{"formula": "CaY4Si3O13", "sg": "P-3", "xc": "r2SCAN+rVV10", "average volume per atom [Å³/atom]": 12.1}
{"formula": "N2 Sr1 Zr1", "sg": "R-3m", "case": "Vac_Sr× center, Sr-rich conditions", "xc": "r²SCAN", "energy of formation [eV]": 3.79}